DFT results

| Crystal | Symmetry | Case | Theory | Result |
|---|---|---|---|---|
| LiCrPO4 | I-4 | - | PET-OMat-S (machine-learned potential) | elastic stiffness coefficient c44 23.14 GPa; Poisson's ratio ν_H in the Hill approximation 0.312; longitudinal acoustic velocity (polycrystalline average) 5.721 km/s; v_t (polycrystal) 2.992 km/s; Debye temperature from elastic constants 427.9 K |
| platinum ditelluride | - | ultrathin sheet | PET-OMAD-S (machine-learned potential) | lowest optical phonon frequency at Γ (imaginary shown as negative) 130.2 1/cm |